First-principles data

Q: What does r2SCAN give for β-NaLiSO4 (P31c)?
A: The hole mass (in the ab plane) is 43 m_e and the hole mass (along c) is 24 m_e.

Task: estimate the r²SCAN+U result for Bi3Mn2Sb3O14 (R-3m, No. 166).
Answer: hole mass (in the ab plane) 3.0 m_e and hole mass (along c) 3.1 m_e

Task: estimate the r2SCAN result for InNb(PO4)2 (C2/m, No. 12).
Answer: hole mass (along a) 2.4 m_e, hole mass (along b) 6.8 m_e and hole mass (along c) 13 m_e

Task: estimate the r²SCAN+rVV10 result for C12H10O2S2 (P2_1/c, No. 14).
Answer: hole mass (along b) 4.5 m_e, hole mass (at 12° from the normal to the bc plane) 6.8 m_e and hole mass (at 12° from c) 16 m_e

Task: estimate the r²SCAN+rVV10 result for SiBr2F10 (P2_1/c, No. 14).
Answer: hole mass (at 15° from the normal to the bc plane) 10 m_e and hole mass (at 15° from c) 17 m_e

Task: estimate the r²SCAN+rVV10 result for K3NdTb2Te6 (potassium neodymium terbium telluride) (C2/m, No. 12).
Answer: hole mass (along b) 0.38 m_e, hole mass (along a) 0.38 m_e and hole mass (normal to the ab plane) 2.1 m_e

Task: estimate the r2SCAN result for Li4TiIrO6 (lithium titanium iridium oxide) (C2, No. 5).
Answer: hole mass (along b) 2.4 m_e, hole mass (at 3° from the normal to the bc plane) 3.6 m_e and hole mass (at 3° from c) 8.1 m_e

Q: What does r²SCAN+rVV10 give for C9H11ClFNPd (P-1, No. 2)?
A: The hole mass (at 8° from [1−11]) is 4.9 m_e, the hole mass (at 15° from [10−1]) is 6.0 m_e and the hole mass (at 8° from [110]) is 29 m_e.

Q: What does r2SCAN give for Rb2Pt3US6 (rubidium platinum uranium sulfide) (Fmmm, No. 69)?
A: The hole mass (along b) is 5.5 m_e, the hole mass (along c) is 6.4 m_e and the hole mass (along a) is 9.0 m_e.

Task: estimate the r²SCAN+rVV10 result for Ga2TeS4 (I4/m, No. 87).
Answer: hole mass (in the ab plane) 1.2 m_e and hole mass (along c) 0.78 m_e

Q: What does r²SCAN+rVV10 give for KTl3In2Br6 (potassium thallium indium bromide) (C2/m, No. 12)?
A: The hole mass (at 2° from [10−1]) is 0.46 m_e, the hole mass (along [101]) is 0.66 m_e and the hole mass (along b) is 1.0 m_e.

Task: estimate the r²SCAN+rVV10 result for Cs5AsS4Cl2 (Amm2, No. 38).
Answer: hole mass (along a) 2.0 m_e, hole mass (along b) 12 m_e and hole mass (along c) 24 m_e

Task: estimate the r2SCAN result for Li4SiSe4 (Cmcm).
Answer: hole mass (along a) 0.80 m_e, hole mass (along c) 1.1 m_e and hole mass (along b) 1.3 m_e

Q: What does r²SCAN+U give for K2NiMo2O8 (potassium nickel molybdenum oxide) (Cmce, No. 64)?
A: The hole mass (along c) is 19 m_e and the hole mass (along a) is 37 m_e.

Q: What does r2SCAN give for CaBiPuO6 (calcium bismuth plutonium oxide) (P-31c, No. 163)?
A: The hole mass (in the ab plane) is 3.5 m_e and the hole mass (along c) is 9.1 m_e.

Task: estimate the r2SCAN result for SrB2O4 (Cc, No. 9).
Answer: hole mass (at 3° from c) 3.5 m_e, hole mass (at 3° from the normal to the bc plane) 17 m_e and hole mass (along b) 31 m_e

Task: estimate the r²SCAN+rVV10 result for K2CuVSe4 (potassium copper vanadium selenide) (Fddd, No. 70).
Answer: hole mass (along a) 0.76 m_e, hole mass (along b) 2.0 m_e and hole mass (along c) 6.5 m_e

Q: What does r²SCAN+rVV10 give for KAl2Br7 (potassium aluminum bromide) (P2_1/c, No. 14)?
A: The hole mass (along b) is 6.1 m_e, the hole mass (along a) is 6.8 m_e and the hole mass (normal to the ab plane) is 10 m_e.

Q: What does r²SCAN+U give for Cu3Mn(SeO3)4 (P-1)?
A: The hole mass (at 19° from c) is 2.1 m_e, the hole mass (at 23° from the normal to the bc plane) is 7.1 m_e and the hole mass (at 13° from b) is 16 m_e.

Task: estimate the r²SCAN+rVV10 result for Rb(H2)(SeH) (Pmc2_1, No. 26).
Answer: hole mass (along a) 0.57 m_e and hole mass (along c) 1.9 m_e

Task: estimate the r²SCAN+rVV10 result for the Na-Li-Bi compound Na2LiBi (P6_3/mmc, No. 194).
Answer: hole mass (in the ab plane) 0.58 m_e and hole mass (along c) 7.7 m_e

Q: What does r²SCAN+rVV10 give for C18H10Cl2N4O4 (P-1, No. 2)?
A: The hole mass (along a) is 1.7 m_e and the hole mass (at 6° from b) is 30 m_e.

Task: estimate the r2SCAN result for ferruccite (NaBF4) (Cmcm, No. 63).
Answer: hole mass (along a) 5.2 m_e, hole mass (along b) 7.1 m_e and hole mass (along c) 23 m_e

Task: estimate the r2SCAN result for AuScSnS3 (gold scandium tin sulfide) (Cmcm, No. 63).
Answer: hole mass (along b) 0.20 m_e, hole mass (along a) 0.62 m_e and hole mass (along c) 2.6 m_e